First-principles data

According to ωB97X-D3(BJ), gaseous RuMe(CO)2⁺ (singlet, cation of: dicarbonyl(methyl)ruthenium) has a Hirshfeld charge on Ru of 0.67 e, a Hirshfeld charge on the CH₃ ligand of 0.06 e and a Hirshfeld partial charge on each coordinated CO of 0.14 e.